First-principles data

* Na2LiTlI4 (Cmmm, #65), (010)-plane biaxial strain: -1%: PET-MAD-S 1.6 (machine-learned potential) average volume per atom 33.5 Å³/atom
* Y3PbC (Pm-3m): PET-OMAD-S (machine-learned potential) average volume per atom 22.9 Å³/atom
* Rh2PdAl (P4/mmm, #123): r2SCAN average volume per atom 13.9 Å³/atom
* Ca2GeSiN4 (I-4, #82): MACE-MPA-0+D3(BJ) (machine-learned potential) average volume per atom 12.5 Å³/atom